Simulation summary

At the LDA level, NbRuPtCu [P4mm] shows an E_f of -0.3 eV/atom.
At the PET-OMAD-S (machine-learned potential) level, Ti2CuAg [P4/mmm] shows an E_f of 0.0 eV/atom.
At the PBE level, HfNb3B8 [P6/mmm] shows an E_f of -0.8 eV/atom.
According to PBEsol, Ni3PtAl4 [Im-3m] has an E_f of -0.7 eV/atom.